Calculated properties

Within ωB97M-V/SMD//B3LYP-D4 with no outer waters, aqueous C5H8NO4⁻ (singlet, protonated at amine N; ligand, in any protonation state: L-glutamate) is found to have a HOMO level of -9.617 eV, an E(LUMO) (may correspond to a diffuse state) of 1.042 eV, a gas-to-solution transfer energy (continuum solvent model) of -338.0 kJ/mol and a magnitude of the dipole moment with the center of mass as origin of 12.78 D. polar orthorhombic (Pca21) HfO2 with Sr on 3.12% of the cation sites and compensating vacancies on 1.56% of the O sites ((001) film at +2% biaxial strain, one quasi-random Hf31SrO63 cell) was studied in r²SCAN+rVV10, where its V/N_cation equals 34.32 Å³, its mean displacement of the anions along the polar axis from the cubic fluorite positions equals 0.259 Å and its average biaxial film stress σf (compressive negative) equals 8.2 GPa. Within HSE06 on r²SCAN+rVV10 geometries, t-phase HfO2 (P42/nmc) with 6.25% Al (cation-site basis) and 1.56% compensating O vacancies (O-site basis) (in-plane cell vectors of the polar phase's (001) plane scaled by +2% biaxial strain, own orientation of lowest energy, one special quasi-random Hf30Al2O63 cell) (remark: the same calculation in r2SCAN+rVV10 missed its lab check; the tetragonal cell is distorted, and is tetragonal only on average) is found to have a relative energy (polar Pca2_1 film = 0) of 18.9 meV per formula unit. one F atom filling a monovacancy 4.6 Å beneath the Nb(110) surface (off-site relaxation of F) was studied in rev-vdW-DF2 (remark: this method missed its lab check on pure metals), where its E_sub (F from HF(g) − ½H2(g), Nb to Nb(s)) equals 1.80 eV. Within ωB97M-V//ωB97X-D3(BJ), the gas-phase dissociation Si(SiCl3)Cl⁺ → SiCl⁺ + SiCl3 (remark: not checked against measurements) is found to have an energy of dissociation at 0 K of 1.25 eV. Within transition-state theory on rev-vdW-DF2//r²SCAN+rVV10, the reaction Ga (second layer) + Si (top layer) → Ga (top layer) + Si (second layer) (direct exchange between the top two layers; the two bonded atoms swap places directly, with no adatom or vacancy to help) on adsorbate-free Si(001)-(2×1) (2.36 nm² slab cell) (remark: not checked against measurements; a bare dimer is flat rather than buckled in some state; its electronic state is in doubt) is found to have a log10 of the rate constant in s⁻¹ at 400 °C of 5.8, a log10 of the rate constant in s⁻¹ at 600 °C of 7.5, a log10 of the rate constant in s⁻¹ at 800 °C of 8.6 and a log10 of the rate constant in s⁻¹ at 1000 °C of 9.4. gaseous NbOF (name: fluorooxoniobium) was studied in ωB97M-V//ωB97X-D3(BJ) (remark: not checked against measurements; a ground state's spin is unsure), where its EA_adiab equals 1.40 eV and its E(neutral) − E(anion) at the anion's equilibrium geometry equals 1.57 eV. the gas-phase reaction CH3CH2SH + cyclo[NHSiH2NHSiH2] → CH3CH2SSiH2NHSiH2NH2 (second reactant: a molecular model of a silazane ring of two Si; surface modeled: silicon nitride) was studied in transition-state theory with Eckart tunneling on CCSD(T)//ωB97X-D3(BJ) (remark: not checked against measurements; a structure keeps a stray imaginary mode), where its decadic logarithm of the reaction rate constant in cm³ per molecule per second at 100 °C in the high-pressure limit equals -28.5, its decadic logarithm of the reaction rate constant in cm³ per molecule per second at 200 °C in the high-pressure limit equals -25.8, its decadic logarithm of the reaction rate constant in cm³ per molecule per second at 300 °C in the high-pressure limit equals -24.0 and its decadic logarithm of the reaction rate constant in cm³ per molecule per second at 400 °C in the high-pressure limit equals -22.7. An O atom (bonded to 2 In, 1 Ga and 1 Zn at 1.85 to 2.49 Å) in a-InGaZnO4 (no defects, quench #1) was studied in HSE06 on r²SCAN geometries (remark: such values missed their lab check; a learned potential made the glass), where its C_Q (e²qQ/h) of ¹⁷O equals 3.48 MHz. vacancy-compensated In-doped HfO2 (monoclinic, P21/c) with 6.25% In on cation sites and 1.56% vacancies on O sites (in-plane cell vectors of the polar phase's (111) plane scaled by -2% biaxial strain, own orientation of lowest energy, one special quasi-random Hf30In2O63 cell) was studied in HSE06 on r²SCAN+rVV10 geometries (remark: not checked against measurements; the monoclinic phase is strongly distorted), where its calculated energy gap (counting any defect levels) equals 5.1 eV. ClF3 adsorbed on Si(100)-(2×1), with one NH2 and one H on each dimer, and every NH2 on the same side of the row (coverage 0.85 per nm², reacted: split into Cl (on Si) and 3 × F (on Si), 3 Cl-F bonds opened) was studied in RPBE-D3//r²SCAN+rVV10 (remark: not checked against measurements; other products may be lower), where its reactive adsorption energy E_ads vs. gas-phase adsorbate (more negative = stronger binding) equals -10.20 eV. Within DFT (LDA), vacancy-compensated Gd-doped ZrO2 (monoclinic, P21/c) with 12.5% Gd on cation sites and 3.12% vacancies on O sites (relaxed lattice parameters and positions (zero stress), one Zr28Gd4O62 SQS, no configurational averaging) (remark: not checked against measurements) is found to have a smallest pseudocubic lattice constant of 5.139 Å, an intermediate-length cell edge in the pseudocubic setting of 5.199 Å and a maximum pseudocubic lattice parameter of 5.278 Å. the asymmetric 48.6° grain boundary (2 -5 0)/(-14 -1 8) (Σ87) in CsCl-type RuAl was studied in DFT (r2SCAN), where its circumradius of the largest empty Delaunay sphere through the nuclei equals 2.16 Å. Within r²SCAN ΔSCF on r²SCAN+rVV10 geometries, an N atom (in C6H18N3Sn; bonded to 2 C and Sn) of reacted Sn(NMe2)4 (split into C6H18N3Sn (on Ru) and C2H6N (on Ru)) on Ru(0001) (clean surface) (coverage = 0.99/nm2) (remark: not checked against measurements; other products may be lower; the hole is probably overscreened in this small cell; a charge-transfer final state, so the main line may lie higher) is found to have a N 1s binding energy shift with respect to N bound to 2 C and one Sn in gas-phase TDMASn after adding the work function of the adsorbate-free surface of -0.31 eV and a final-state (screening) part of the N 1s shift (relative to N bonded to 2 C and Sn in gaseous Sn(NMe2)4, after adding the adsorbate-free surface's work function) of -1.77 eV. the surface reaction CH2CHC(ads) + O(ads) → CHCHC(ads) + OH(ads) on Co(0001) was studied in rev-vdW-DF2, where its C-H bond length in the transition state (breaking bond) equals 1.48 Å, its H–O distance in the transition state, forming bond equals 1.27 Å, its imaginary frequency of the transition state (magnitude, rigid slab) equals 1578 cm-1, its net Bader charge of the adsorbate at the transition state equals -1.52 e and its ΔZPE‡ (forward) equals -0.13 eV. Within RPBE//r²SCAN+rVV10, a neutral S atom on P's site in H-covered InP(001)-2×2 (dimers with one H each, 1.39 nm² simulation cell) (remark: r2SCAN+rVV10 missed its lab check; includes a rearrangement of the surface) is found to have a segregation energy from the ninth atomic layer to the top atomic layer (a covered site) (negative if favourable) of 0.08 eV and a segregation energy from the ninth atomic layer to the top atomic layer (a threefold site next to one anion) (negative if favourable) of -0.08 eV. H2O on mixed F/NH-terminated β-Si3N4(0001), 6.0 F and 6.0 NH per nm² (non-dissociative adsorption, θ = 0.67 nm⁻²) was studied in CCSD(T)-corrected RPA+rSE//r²SCAN+rVV10 (remark: not checked against measurements), where its E_ads (negative for stable adsorption) equals -0.39 eV. A surface O atom (bonded to Si, and to Hf of the adsorbate; 0.3 Å below the adsorbate-free surface's top heavy atom) beside the adsorbed product of the step O-HfCl2(OH)* + H2O → O-HfCl(OH)2* + HCl (earlier: HfCl4 binds at O-H and loses Cl as HCl, then H2O replaces the grafted group's Cl with OH, releasing HCl) on α-cristobalite SiO2(101) surface with 4.9 single silanol groups per nm² (coverage = 0.61/nm2) was studied in PBEsol ΔSCF on r²SCAN+rVV10 geometries (remark: its lab check passed, but had no case like this; the product may have lower forms), where its O 1s core-electron binding energy (CEBE) from the adsorbate-free substrate's vacuum level on a scale anchored to one measured line equals 537.33 eV and its ΔBE(O 1s) vs. the substrate peak equals -0.61 eV. Within HSE06 on r²SCAN geometries, an In atom (neighbours O at 2.06, 2.11, 2.20 and 2.21 Å; nearest metal Zn at 3.02 Å; 1.96 Å from the defect) with the most spin in its sphere at an O vacancy (charge +1; the missing O was bonded to 1 In, 1 Ga and 2 Zn; nearest metals Ga at 1.9 Å, In at 2.0 Å, Zn at 2.0 Å, Zn at 2.8 Å and Zn at 2.9 Å) in amorphous In-Ga-Zn oxide (In:Ga:Zn = 5:1:6) (remark: a learned potential made the glass; it may ionize in a larger cell; this form is never the stable one in HSE06) is found to have a Ns↑ − Ns↓ in the atom's PAW sphere of 0.092 electrons, a p-projected spin density integrated over the atomic PAW sphere of 0.079 electrons and a d-orbital spin population in the atom's PAW sphere of 0.010 electrons. Within HSE06 on r²SCAN geometries, an O atom (bonded to 4 In at 2.09 to 2.23 Å) in amorphous InGaZnO_x (In/Ga/Zn molar ratio 2/1/1) (no defects, quench #5) (remark: such values missed their lab check; a learned potential made the glass) is found to have a C_Q (e²qQ/h) of ¹⁷O of 2.25 MHz. CHNH* → CNH* + H* on the Si-terminated Mo3Si(110) surface was studied in rev-vdW-DF2 (remark: not checked against measurements), where its energy of reaction with all species adsorbed separately equals 0.73 eV. Within r²SCAN+rVV10, a free-standing (100) slab of polar orthorhombic (Pca21) ZrO2 with 6 cation layers (polar along c, each face carrying 1 HCl per 26 Å² surface cell) (remark: the same calculation in HSE06 missed its lab check; sensitive to the arrangement of H; the k-mesh can miss a band edge) is found to have an ionisation energy from the bulk band edge (mean of both faces) of 8.44 eV. Within ωB97X-D3(BJ), the reactant complex of the gas-phase ligand exchange Ir(CH2CHCH2)(CO)3 + BH3 → IrH(CO)3 + BH2CH2CHCH2 (singlet) is found to have an Ir–C distance (bond broken in the reaction) of 2.16 Å, a bond order (Mayer) of the Ir–C bond broken on going from reactants to products of 1.75, a B–H distance (bond broken in the reaction) of 1.21 Å, a bond order (Mayer) of the B–H bond broken on going from reactants to products of 1.00, a d(Ir–H) for the bond formed by the reaction of 2.99 Å and an Ir-H MBO (bond formed on reaction) of 0.00. S in place of one Si atom in the top plane of the Ru/Si-terminated CsCl-type RuSi(110) surface (off-site relaxation of S) was studied in rev-vdW-DF2, where its S height above the topmost atoms of the clean surface equals 1.00 Å, its off-center displacement of S equals 1.36 Å, its minimum S–Si interatomic distance equals 2.30 Å, its minimum S–Ru interatomic distance equals 2.43 Å, its Bader charge of the sulfur atom equals -0.68 e and its maximum host-atom displacement Δr_max equals 0.14 Å. Within r²SCAN-D4//PBE0-D3(BJ), the gas-phase reaction LaPhCl2 → LaCl2 + Ph (remark: not checked against measurements) is found to have an enthalpy of bond dissociation at 298 K of 309.0 kJ/mol. A top Zn atom (originally bonded to 3 O) carrying 2 tfac (the surface has 2 H on its O atoms; tfac = trifluoroacetylacetonate) on clean w-ZnO(10-10) (lateral cell area of 1.34 nm²) was studied in r²SCAN+rVV10 (remark: a state may be metastable; crowded by its periodic images), where its q_Bader(Zn) equals 1.38 e, its total Bader charge of the ligands equals -1.55 e, its distance the Zn atom is displaced outwards equals 0.49 Å, its shortest surface bond of the Zn atom equals 1.96 Å and its CN of Zn to the surface (remaining bonds, excluding ligands) equals 3. The reaction H* + H* → H2(g) (recombinative desorption) at the two atoms of one dimer (Si-H and Si-H) on otherwise clean Si0.5Ge0.5(001)-2×1 (2.46 nm² cell) was studied in transition-state theory on HSE06-D3(BJ)//r²SCAN+rVV10 (remark: r2SCAN+rVV10 missed its lab check on barriers; one random arrangement of the alloy), where its log10 of the rate constant in s⁻¹ at 400 °C equals -4.1, its log10 of the rate constant in s⁻¹ at 600 °C equals -0.1, its log10 of the rate constant in s⁻¹ at 800 °C equals 2.5 and its log10 of the rate constant in s⁻¹ at 1000 °C equals 4.3. the WSe2/MoSe2/MoSe2 heterotrilayer (top to bottom) with stacking order AbA BaB AbA (anion positions in capital letters, lowest plane first, strained to remove the lattice mismatch) was studied in rev-vdW-DF2 (remark: not checked against measurements), where its lattice constant equals 3.296 Å, its interlayer E_bind (per interface) equals 23.01 meV/Å^2, its electrostatic potential difference (vacuum above minus vacuum below) equals 40.0 mV and its 2D sheet polarization normal to the plane (positive toward the top) equals 0.354 pC/m. the aqueous cleavage of the Si-H bond of Si(GeH3)(SiH3)(OH)-H (a cluster model of SiGe) by HF2⁻ (3 further explicit waters, etchant at 1 mol/L, associative path) was studied in ωB97M-V/C-PCM//B3LYP-D4 (remark: this method missed its lab check; the change with temperature is unreliable), where its base-10 logarithm of the per-bond Eyring rate in s⁻¹ at 80 °C and an etchant concentration of 1 mol L⁻¹ equals 4.0. Y substituting for Hf at the 180° domain wall on (100) in ferroelectric orthorhombic (Pca2_1) HfO2 (defect at (0.5, 0, 0.5) of the nonpolar prototype cell, charge state -1, one per 51 Å² of a wall that preserves the tetragonal pattern and polar-layer registry) was studied in r²SCAN on r²SCAN+rVV10 geometries (remark: not checked against measurements; uncorrected for its images' field, which can attract the wall), where its magnitude of ΔE between the domains on either side of the wall equals 0.002 eV. Within scalar-relativistic PBE0, an isolated pair of neutral Tc and La atoms (lowest electronic state found, relative to the separate atoms) (remark: not checked against measurements) is found to have a pair interaction energy at an interatomic distance of 0.35 Å of 8972.2 eV, a pair interaction energy at an interatomic distance of 0.4 Å of 6189.7 eV, a pair interaction energy at an interatomic distance of 0.45 Å of 4457.8 eV, a pair interaction energy at an interatomic distance of 0.5 Å of 3293.8 eV, a pair interaction energy at an interatomic distance of 0.6 Å of 1857.5 eV and a pair interaction energy at an interatomic distance of 0.7 Å of 1068.5 eV. Within DFT (PBEsol), diffusion of interstitial hydrogen in 3C-CSi (path: the lowest for long-range travel, charge +1) (remark: not checked against measurements) is found to have an activation energy for migration of 0.45 eV, a migration volume (positive if pressure raises the barrier) of -0.7 Å³, a lowest slope of migration energy vs. tensile biaxial strain in the (001) plane among hop orientations of -9 meV/%, a highest slope of migration energy vs. tensile biaxial strain in the (001) plane among hop orientations of 54 meV/%, a lower limit over orientations of the slope of hopping barrier versus tensile strain, uniaxial loading along [110] of -5 meV/% and a maximum strain derivative of the migration barrier over orientations, uniaxial stress along [110] (tensile strain positive) of 64 meV/%.